* Cl-Si(100)(2×1) with one Si-Cl bond on each dimer atom, one impact of a neutral 15 eV Ar atom, incident along the normal, aimed at a point 0.1 Å from the middle of the widest gap between the top atoms, on a line that passes 1.90 Å from Si 1.2 Å below the top and 0.15 Å from Si 2.5 Å below the top, slab at 0 K, at the moment of the greatest force on the projectile: RPBE on r2SCAN geometries (remark: not checked against measurements; one trajectory, not a mean) potential energy (relative to the slab at rest and the projectile far away) 9.86 eV
* Sc(CH3)Br2 adsorbed on Al/Sc-terminated Al3Sc(111): rev-vdW-DF2 net Bader charge on the adsorbate -0.50 e, work function change on adsorption (one adsorbate per 1.16 nm²) 0.09 eV, highest harmonic wavenumber of the adsorbate 2902 cm-1